DFT results

Compound & Case & Functional & Result \\
\hline
gaseous GaCl2(NMe2) & name: dichloro(dimethylamido)gallium & ωB97X-D3(BJ) & Ga–Cl distance (center to ligand) 2.124 Å; r(Ga-N) 1.792 Å; Cl-Ga-Cl bond angle 119 deg; Cl–Ga–N interatomic angle 121 deg \\
gaseous GaCl2(NSi2H6) & NSi2H6: disilylamido & PBE0-D3(BJ) & R(Ga-Cl), central atom-ligand 2.117 Å; R(Ga-N), central atom-ligand 1.809 Å; IAO partial charge of the central Ga atom 0.89 e; Bader partial charge on the Ga centre 1.64 e \\
gaseous GaClI2⁺ & doublet, cation of: chlorodiiodogallium & ωB97X-D3(BJ) & r(Ga-Cl) 2.056 Å; Ga–I distance (center to ligand) 2.472 Å; Cl–Ga–I interatomic angle 138 deg; I-Ga-I bond angle 83 deg \\